Computed values

gas-phase reaction Al(MeCp)I2 → AlHI2 + cyclo[C(CH2)CHCHCHCH]
functional: rev-vdW-DF2//PBE0-D3(BJ)
remark: the same calculation in ωB97M-V missed its lab check on main-group barriers; the saddle lies below the separated products; a bond opens before this saddle, over an unknown barrier
enthalpy of activation at 298 K for a single step: 169.6 kJ mol⁻¹

gas-phase reaction Cd(NEtMe)2 → CdH(NEtMe) + MeN=CHMe
functional: ωB97M(2)//PBE0-D3(BJ)
remark: not checked against measurements
ΔH‡ (298 K), one step: 169.5 kJ mol⁻¹

the gas-phase reaction Al(CH3)3 + Si(OCH3)(OSiH3)3 → Al(CH3O)(CH3)2 + Si(CH3)(OSiH3)3, second reactant: a molecular model of a methoxy group; surface modeled: silica
functional: r2SCAN-D4//ωB97X-D3(BJ)
remark: not checked against measurements
ΔH‡ (298 K, singlet path, vs. separated reactants): 10.2 kJ mol⁻¹

gas-phase reaction Rh(dmap)3 + H2 → RhH(dmap)2 + Hdmap, dmap: 1-dimethylamino-2-propoxo
functional: r2SCAN-D4//PBE0-D3(BJ)
remark: not checked against measurements; oxidative addition wasn't searched
one-step enthalpic barrier at 298 K, measured from the isolated reactants: 62.2 kJ mol⁻¹

gas-phase abstraction Rh(EtCp)(chd) + H → Rh(cyclo[C(CHCH3)CHCHCHCH])(chd) + H2, chd: 1,3-cyclohexadiene
functional: PW6B95-D3(BJ)//ωB97X-D3(BJ)
remark: the same calculation in ωB97M-V missed its lab check on activation energies
Δ‡H at 298 K (doublet PES, referenced to separated reactants): 6.4 kJ mol⁻¹

the gas-phase silylation Ti(N(CH3)2)4 + SiH4 → Ti(N(CH3)2)3(SiH3) + HN(CH3)2
functional: ωB97M-V//ωB97X-D3(BJ)
remark: not checked against measurements
ΔH‡ (298 K, singlet path, vs. separated reactants): 122.9 kJ mol⁻¹

gas-phase reaction CH2F2 → CHF + HF
functional: ωB97M-V//PBE0-D3(BJ)
remark: this method missed its lab check on main-group barriers; the saddle lies below the separated products
enthalpy of activation at 298 K for a single step: 324.3 kJ mol⁻¹

gas-phase reaction SiH3(NSi2H6) + H2O → SiH3(OH) + disilazane, NSi2H6: disilylamido
functional: PBE0-D3(BJ)
remark: not checked against measurements; the barrier from the reactants' complex may be much higher
one-step enthalpic barrier at 298 K, measured from the isolated reactants: 97.1 kJ mol⁻¹
entropy change from separated reactants to the transition state of one step (298 K, 1 bar): -150 J/(mol K)

gas-phase oxidative addition Rh(MeCp) + HI → RhH(MeCp)I
functional: PW6B95-D3(BJ)//ωB97X-D3(BJ)
remark: the same calculation in ωB97M-V missed its lab check on activation energies
transition-state enthalpy relative to the separated reactants at 298 K for the triplet pathway: -67.5 kJ mol⁻¹

gas-phase reaction MoOF4 + SiH(NH2)3 → MoH(O)F3 + SiF(NH2)3, second reactant: a molecular model of a hydride on nitride; surface modeled: silicon nitride
functional: ωB97M-V//ωB97X-D3(BJ)
remark: not checked against measurements; another of the model's groups binds in the highest saddle, which may lie too low
ΔH‡ (298 K, singlet path, vs. separated reactants): 19.8 kJ mol⁻¹

gas-phase reaction Rh(acac)3 → Rh(acac)2(CH3) + CH3C(O)CHCO, acac: acetylacetonate
functional: optB88-vdW//PBE0-D3(BJ)
remark: the same calculation in ωB97M-V missed its lab check on main-group barriers; a bond opens before this saddle, over an unknown barrier
enthalpy of activation at 298 K for a single step: 211.6 kJ mol⁻¹

gas-phase reaction SeH(nPr) → SeH2 + propene
functional: PBE0-D3(BJ)
remark: not checked against measurements
ΔH‡ (298 K), one step: 256.6 kJ mol⁻¹
activation entropy ΔS‡ at T = 298 K and p = 1 bar for a single step: 10 J/(mol K)

gas-phase reaction SiMeCl3 + HF → SiFCl3 + CH4
functional: PBE0-D3(BJ)
remark: not checked against measurements; the barrier from the reactants' complex may be much higher
one-step enthalpic barrier at 298 K, measured from the isolated reactants: 160.3 kJ mol⁻¹
entropy change from separated reactants to the transition state of one step (298 K, 1 bar): -147 J/(mol K)

gas-phase reaction Sc(iBu)3 → ScH(iBu)2 + Me2C=CH2
functional: ωB97M(2)//PBE0-D3(BJ)
remark: not checked against measurements; the saddle lies below the separated products
ΔH‡ (298 K), one step: 68.9 kJ mol⁻¹

gas-phase reaction TeF2 + H2O → TeF(OH) + HF
functional: ωB97M(2)//PBE0-D3(BJ)
remark: not checked against measurements; the barrier from the reactants' complex may be much higher
one-step enthalpic barrier at 298 K, measured from the isolated reactants: 20.9 kJ mol⁻¹

gas-phase reaction Mg(NEt2)2 → MgH(NEt2) + EtN=CHMe
functional: ωB97M(2)//PBE0-D3(BJ)
remark: not checked against measurements
ΔH‡ (298 K), one step: 128.7 kJ mol⁻¹